Task: estimate the DFT-PBEsol result for the band of the bend of CH bonded to two C and Ru (the 2nd highest in wavenumber of 6 such; one mode per cell) at the reacting site after the step Si-H* + RuCp2 → Si-Ru(C5H5)* + CpH on Si(100)-(2×1):H with one H bonded to each Si of every dimer (cell covering 1.2 square nanometres) (remark: not checked against measurements; the product may have lower forms; rough, from few k-points).
Answer: IR intensity per cell summed over both in-plane directions 2.7 km/mol

Q: What does r²SCAN-D4//ωB97X-D3(BJ) give for dissociative ionization of gas-phase TiF2(NH3) by electron impact to give TiF(NH3)⁺ + F + 2e⁻ (remark: not checked against measurements)?
A: The thermodynamic threshold energy at 0 K is 12.60 eV.

Q: What does rev-vdW-DF2//r²SCAN+rVV10 give for the removal of one surface atom as Al(g) on Al(110) + 6.7 N/nm² (adsorbed on the bare surface) (simulation cell with a 0.90 nm² cross-section parallel to the surface) (remark: not checked against measurements; a rebuilt layer, which a real surface needn't reach; an upper bound)?
A: The lowest removal energy found among the sites, with any ligands supplied by the surface is 3.82 eV.

Task: estimate the DD-PBE0 on HSE06 geometries result for gallium-site chromium (Cr_Ga) in GaN (charge +1, spin 1, about C3v symmetry, nucleus: Ga with 4 N at 1.94 to 1.99 Å, 3.2 Å from the atom with the most spin, mean of 3 alike).
Answer: ⁶⁹Ga nuclear quadrupole coupling eQV_zz/h 13.9 MHz and Voronoi spin population of the atom 0.006 electrons